Crystal  System  Theory  Remark  Result
vacancy of P beside a vacancy of P in the same plane in free-standing monolayer phosphorene  -  rev-vdW-DF2  such values missed their lab check  (0/−1) defect level above the top of the valence band 1.29 eV; (0/−1) defect level below the bottom of the conduction band -0.51 eV; absolute (0/-1) transition level (vacuum level = 0) -3.86 eV
interstitial Mg solute atom in amorphous Si:H with c_H = 10 at.%  charge 0, mean over cells  r²SCAN  a learned potential made the glass; a saddle is unconfirmed; charge or spin leaves the guest in some cells  total magnetic moment at the transition state of migration 0 Bohr magnetons; Mg nearest-neighbor distance at the top of the migration barrier 2.43 Å; E_strain of the glass (transition state of migration) 1.64 eV
polar orthorhombic (Pca21) ZrO2 with Er on 6.25% of the cation sites and compensating vacancies on 1.56% of the O sites  stress-free, one quasi-random Zr30Er2O63 cell, uniform polarization reversal with the polar and spacer layers swapping roles  HSE06 on r2SCAN+rVV10 geometries  not checked against measurements  ferroelectric switching barrier 32.7 meV per formula unit
perovskite SrTiO3 supercell of 8 formula units with 2 O replaced by N and another 1 O removed  lowest arrangement found, stress-free, space group P1, pseudocubic axes a ≤ b ≤ c  DFT-LDA  not checked against measurements; functionals disagree on whether it's polar; the cell is polar, so this may be a frozen ferroelectric's response; omits the quantum motion that keeps real SrTiO3 non-polar; includes local shifts around the defects  ionic polarisation using formal charges 5.5 μC/cm²
F⁻ attack on a Si(OH)F2-OSiH3 cluster representing SiO2 with Si–O bond rupture in aqueous medium  no further explicit waters, etchant at 1 mol/L, associative path  ωB97M-V/SMD//B3LYP-D4  this method missed its lab check; with so few waters the separated reactants lie too high, so the etchant seems too reactive  electronic energy change on forming the reactant complex from the isolated reactants -79.5 kJ mol⁻¹; relative electronic energy of TS1 (Si–F formation and H transfer, separated reactants set to zero) -66.8 kJ mol⁻¹; ΔE_elec of the intermediate (adduct) vs. separated reactants -131.3 kJ mol⁻¹; electronic energy ΔEel of the second TS (H transfer with rupture of the Si–O bond) referenced to the infinitely separated reactants -31.0 kJ mol⁻¹; ΔE_elec of the product complex vs. separated reactants -77.3 kJ mol⁻¹
Zr(NMe2)4 adsorbed on bare RuAl(110)  coverage 1.00 per nm², intact  rev-vdW-DF2  the same calculation in r2SCAN+rVV10 missed its lab check  binding energy to the surface (negative if bound) -3.05 eV
an extra Ba atom in amorphous Al2O3  charge +2, mean over cells  r2SCAN+rVV10 on r2SCAN geometries  not checked against measurements; a learned potential made the glass; a lower path may be missing  barrier for 10 Å migration out of its deepest site 5.61 eV
pristine Cu(111)  reaction Hf(NMe2)4 → C8H23HfN4* + H* (by C-H scission; Hf(NMe2)4 = tetrakis(dimethylamido)hafnium) at a full inhibitor layer of hexafluoroacetylacetone (enol) (bound by Hhfac → C5HO2F6* + ½ H2; 2.7 per nm²), less one molecule per cell,, 1.48 nm² cell, gas at 10 Pa  transition-state theory on optB88-vdW//r2SCAN+rVV10  not checked against measurements; a product has no bond to the surface, and might desorb; an unconfirmed saddle; assumes that the H is carried off; the inhibitors move aside, over an unknown barrier; with estimated vibrations  log10 of the site-normalized net reaction rate in s⁻¹ at 150 °C, with competing channels neglected 3.6; log10 of the site-normalized net reaction rate in s⁻¹ at 250 °C, with competing channels neglected 2.0; log10 of the site-normalized net reaction rate in s⁻¹ at 350 °C, with competing channels neglected 0.9